Q: What does GGA-PBEsol give for Au2SiBi2 (space group P21/m)?
A: The average nearest-neighbor distance around Si (CN = 3) is 2.442 angstrom.

Task: estimate the r²SCAN result for SiGe3N4 (space group Pm).
Answer: average nearest-neighbor distance around Si (CN = 3) 1.745 angstrom and average nearest-neighbor distance around Ge (CN = 3) 1.849 angstrom